CrPd2Ag in P4/mmm by HSE → magnetization M 1.0 Bohr magnetons per atom
monoclinic Co₃PdNi₂ intermetallic in No. 10 by optB88-vdW+SOC → magnetization M 1.1 Bohr magnetons per atom
hexagonal H₄MnNBr₃ in No. 173, on the lattice of H4FeNBr3 by HSE → magnetization M 0.6 Bohr magnetons per atom
Ba2MnB2O6 in C2/m, spins ferromagnetic by HSE → magnetization M 0.5 Bohr magnetons per atom
triclinic C₆H₂₃N₃NiO₇Se in No. 2, on the lattice of C6H23N3NiO7S by B3LYP → magnetization M 0.0 Bohr magnetons per atom
orthorhombic SrCuO₂ by OFR2 → magnetization M 0.2 Bohr magnetons per atom
orthorhombic terbium palladium carbide TbPdC₂ in No. 38, on the lattice of TbNiC2 by r²SCAN → magnetization M 1.5 Bohr magnetons per atom
Fe2CoPt3 in P2/m by LDA → magnetization M 1.4 Bohr magnetons per atom
rhombohedral LiFeHfSnO₆ in No. 146, on the lattice of LiFeHfTiO6 by HSE → magnetization M 0.5 Bohr magnetons per atom
Li3VSe4 in Imm2 by vdW-DF-cx → magnetization M 0.1 Bohr magnetons per atom
trigonal Mo₂V₂STe₇ in No. 156, +1% uniaxial strain along [0001] by HSE06+D3(BJ) → magnetization M 0.2 Bohr magnetons per atom
triclinic C₁₂H₁₁Cl₃CoN₆ in No. 2, at 3 GPa by r2SCAN+rVV10 → magnetization M 0.1 Bohr magnetons per atom
monoclinic MnSn₂O₂Cl₂ in No. 12, spins up-up-down by LDA+U → magnetization M 0.2 Bohr magnetons per atom
rhombohedral chromium tungsten nitride CrWN₂ in No. 160, spins parallel by LDA → magnetization M 0.0 Bohr magnetons per atom
double perovskite Ba₂LuRuO₆, started as P-1 by HSE12 (remark: not the ground state) → magnetization M 0.3 Bohr magnetons per atom
tetragonal magnesium manganese silicide MgMnSi in No. 129 by GGA-PBEsol → magnetization M 0.6 Bohr magnetons per atom